Simulation summary

InGaZnO4 with an amorphous structure, O atom (neighbours Ga at 1.84 Å (which has 3 O), Zn at 1.95 Å (5 O), Zn at 1.98 Å (5 O); 2.53 Å from the defect) at an O vacancy (charge 0; the missing O was bonded to 1 In, 1 Ga and 2 Zn; nearest metals Ga at 1.5 Å, Zn at 1.7 Å, In at 2.3 Å, Zn at 2.6 Å and Zn at 3.3 Å), spectrum broadened by 1 eV, photon energies calibrated using the experimental ZnO peak
functional: r²SCAN with half a core hole
remark: not checked against measurements; a learned potential made the glass
σ_peak (O K-edge absorption, 1st of 4 peaks): 0.85 Mb
absolute height of the 2nd of 4 peaks in the oxygen K-edge absorption spectrum: 0.94 Mb
O K-edge XANES intensity at the top of peak 3 of 4 (as a cross section): 0.88 Mb
photoabsorption cross-section σ at O K-edge peak 4 of 4: 0.48 Mb